First-principles data

VHfCN (space group I-4m2) by MS2 (remark: doubtful: it includes the strain energy of another functional's geometry) → enthalpy of formation -1.01 eV atom⁻¹
hafnium titanate (space group C2/m, No. 12), +1.5% uniaxial strain along [010] by GGA-PBEsol → lattice parameter along the a axis 10.67 Å, b 3.936 Å, unit-cell edge length c 7.729 Å, density 6.377 g cm⁻³, mean NN distance 1.963 Å, shortest bond length from Hf to its first coordination sphere 2.029 Å [experimental value: unstrained HfTiO4 (Pbcn): density 7.21 g/cm³]
Ba2Hf2SiCl5 (space group Immm) by GGA-PBEsol → average volume per atom 25.3 Å^3/atom
CoAgNi (space group P3m1, No. 156), -1.5% uniaxial strain along [0001] by r²SCAN (remark: doubtful) → electronic DOS in a window of about ±0.4 eV centered on the Fermi energy 0.919 states/eV per atom, largest atomic spin magnetic moment 1.961 μ_B
Ba2SrTi3O9 (space group Pm, No. 6), +2.4% biaxial strain in the (001) plane, other dimensions held by r²SCAN → energy relative to the unstrained structure 12.65 meV per atom, average in-plane stress (σ_xx + σ_yy)/2 (tensile > 0) 6.649 GPa
cubic perovskite potassium bismuthate by GGA-PBE → average volume per atom 15.6 Å^3/atom
Mo2SSe3 (space group P-6m2), +1.5% biaxial strain in the (0001) plane, other dimensions held by HSE06@PBE → calculated lowest direct bandgap 1.318 eV
ZrTi2VSi4 (space group Pmmm) by GGA-PBE (remark: doubtful: it includes the strain energy of another functional's geometry) → enthalpy of formation -0.44 eV atom⁻¹
ZrO2 (space group P42/nmc), -3.6% biaxial strain in the (110) plane by BLYP (remark: doubtful) → m_h* (harmonic average over directions) 1.107 m_0
Pd2Au3Ag (space group C2/m, No. 12), +1% biaxial strain in the (001) plane, other dimensions held by EAM (force field) → energy relative to the unstrained structure 3.527 meV per atom, average in-plane stress (σ_xx + σ_yy)/2 (tensile > 0) 3.400 GPa
D022 VPd3 (space group I4/mmm) by GGA-PBE (remark: not the ground state) → Drude ħω_p (c-axis component) 3.517 eV, direction-averaged ρλ 11.10 10⁻¹⁶ Ω m², ρλ figure of merit for basal-plane transport 9.487 10⁻¹⁶ Ω m², (ρλ)_c 16.81 10⁻¹⁶ Ω m²
Mn2ZrTiO6 (space group R3, No. 146) by SevenNet-0 (machine-learned potential) → average volume per atom 12.0 Å^3/atom